DFT results

[r2SCAN+rVV10 with HSE06 band edges] tetragonal AlInAs2(001) [zincblende (100)] contacted by orthorhombic IrSi(101) (remark: this method failed a lab check: a barrier's change between two metals on one substrate): n-type Schottky barrier = 0.509 eV, p-type Schottky barrier = 0.889 eV
[r2SCAN+rVV10 with HSE06 band edges] CoAl(110) on Sr-ended SrZrO3(101) (orthorhombic perovskite structure): n-type Schottky barrier = 1.45 eV
[r2SCAN+rVV10 with HSE06 band edges] tetragonal ZrO2(001) contacted by hexagonal Co(10-10), fit 2 (remark: this method failed a lab check: a barrier's change between two metals on one substrate): n-type Schottky barrier = 1.47 eV, p-type Schottky barrier = 4.22 eV
[r2SCAN+rVV10 with HSE06 band edges] monoclinic AlGa3N4(010) [wurtzite (11-20)] contacted by hexagonal Nb4AlC3(0001) (remark: this method failed a lab check: a barrier's change between two metals on one substrate): n-type Schottky barrier = 1.07 eV, p-type Schottky barrier = 2.66 eV
[r2SCAN+rVV10 with HSE06 band edges] TiO2(110) (brookite structure) with a Cu(001) overlayer: n-type Schottky barrier = 0.381 eV
[r2SCAN+rVV10 with HSE06 band edges] ZrO2(001) (baddeleyite structure) with a Pt(001) overlayer: n-type Schottky barrier = 1.94 eV
[r2SCAN+rVV10 with HSE06 band edges] P63/mmc Zr(0001) on P21/c LaTaO4(100) (remark: this method failed a lab check: a barrier's change between two metals on one substrate): n-type Schottky barrier = 0.295 eV, p-type Schottky barrier = 4.70 eV
[r2SCAN+rVV10 with HSE06 band edges] cubic Ge(110) contacted by hexagonal Mg(0001), fit 4 (remark: this method failed a lab check: a barrier's change between two metals on one substrate): n-type Schottky barrier = 0.547 eV, p-type Schottky barrier = 0.124 eV
[r2SCAN+rVV10 with HSE06 band edges] cubic KZnF3(100) contacted by fcc Rh(100) (remark: this method failed a lab check: a barrier's change between two metals on one substrate): n-type Schottky barrier = 3.18 eV, p-type Schottky barrier = 3.20 eV
[r2SCAN+rVV10 with HSE06 band edges] orthorhombic In4Se3(010) contacted by monoclinic HfTe3(001) (remark: this method failed a lab check: a barrier's change between two metals on one substrate): n-type Schottky barrier = 0.750 eV, p-type Schottky barrier = -0.127 eV
[r2SCAN with hybrid band edges] a-Si2Y2O7 on top of 4H-SiC (remark: a learned potential made the glass; this method failed a lab check: barrier for electrons): conduction band offset (Si2Y2O7 relative to 4H-SiC) = 1.43 eV
[r2SCAN+rVV10 with HSE06 band edges] orthorhombic Rb2Se3(110) contacted by fcc Ag(111) (remark: this method failed a lab check: a barrier's change between two metals on one substrate): n-type Schottky barrier = 0.513 eV, p-type Schottky barrier = 1.03 eV
[r2SCAN+rVV10 with HSE06 band edges] WO3(001) (monoclinic tungsten trioxide type) with a Co(0001) overlayer: n-type Schottky barrier = 0.183 eV
[r2SCAN+rVV10 with HSE06 band edges] Cmc21 MoP2(010) on Imma Zn2SnO4(011) [spinel (111)] (remark: this method failed a lab check: a barrier's change between two metals on one substrate): n-type Schottky barrier = 0.0984 eV, p-type Schottky barrier = 2.72 eV
[r2SCAN+rVV10 with HSE06 band edges] wurtzite-derived Zn2PN3(100) contacted by C15 YPt2(110) (remark: this method failed a lab check: a barrier's change between two metals on one substrate): n-type Schottky barrier = 2.29 eV, p-type Schottky barrier = 1.92 eV
[r2SCAN+rVV10 with HSE06 band edges] P63/mmc Ti2AlC(0001) on I41/a BaAu2O4(110) (remark: this method failed a lab check: a barrier's change between two metals on one substrate): n-type Schottky barrier = 1.28 eV, p-type Schottky barrier = 1.72 eV
[r2SCAN+rVV10 with HSE06 band edges] chalcopyrite AgGaTe2(110) contacted by fcc Cu(110) (remark: this method failed a lab check: a barrier's change between two metals on one substrate): n-type Schottky barrier = 0.413 eV, p-type Schottky barrier = 0.645 eV
[r2SCAN+rVV10 with HSE06 band edges] orthorhombic RuGa2(001) contacted by hexagonal NiSb(0001) (remark: this method failed a lab check: a barrier's change between two metals on one substrate): n-type Schottky barrier = 0.861 eV, p-type Schottky barrier = -0.272 eV
[r2SCAN+rVV10 with HSE06 band edges] rhombohedral Al2O3(01-12) contacted by bcc Mo(100) (remark: this method failed a lab check: a barrier's change between two metals on one substrate): n-type Schottky barrier = 3.35 eV, p-type Schottky barrier = 4.84 eV
[r2SCAN+rVV10 with HSE06 band edges] Fm-3m Au(111) on I41/a ZrGeO4(103), fit 3 (remark: this method failed a lab check: a barrier's change between two metals on one substrate): n-type Schottky barrier = 3.10 eV, p-type Schottky barrier = 2.72 eV
[r2SCAN+rVV10 with HSE06 band edges] LaAlO3(10−10) (rhombohedral perovskite type) with an In(101) overlayer: n-type Schottky barrier = 1.37 eV
[r2SCAN+rVV10 with HSE06 band edges] orthorhombic Bi2TeO6(010) contacted by L12 VIr3(100) (remark: this method failed a lab check: a barrier's change between two metals on one substrate): n-type Schottky barrier = 0.178 eV, p-type Schottky barrier = 2.79 eV
[r2SCAN+rVV10 with HSE06 band edges] LaScO3(010) (orthorhombic perovskite type) with a W(110) overlayer: n-type Schottky barrier = 2.12 eV
[r2SCAN with HSE06 band edges] Ho on CdTe(001) (remark: this method failed a lab check: a barrier's change between two contacts on one III–V crystal; this method failed a lab check: a barrier's change between two nitrides or other such compounds on Si or Ge; 4f levels left out): n-type Schottky barrier = -0.192 eV, p-type Schottky barrier = 1.43 eV